First-principles data

Compound	Symmetry	Theory	Cell volume per atom [A^3/atom]
V2CGe	R3m, rhombohedral	r2SCAN	11.7